Computed values

Within r2SCAN+rVV10, Sr and Ti co-doped wurtzite GaN (4.17% and 4.17% of cation sites, respectively) (stress-free, single Ga44Sr2Ti2N48 special quasirandom structure, collective polarization reversal through the hexagonal-BN-like intermediate) is found to have a volume per cation site (at the transition state) of 22.81 Å³, a c/a ratio (at the transition state) of 1.404 and a calculated band gap (at the transition state) of 1.82 eV.